{"formula": "ZnCd4S4Se (010)", "sg": "Imm2, no. 44", "case": "6.1 Å thin film", "xc": "DFT-HSE06", "calculated minimum direct energy gap [eV]": 2.431}
{"formula": "BaI2O6 (110)", "sg": "C2/c, no. 15", "case": "12.3 Å thin film", "xc": "DFT-HSE06", "calculated minimum direct energy gap [eV]": 5.219}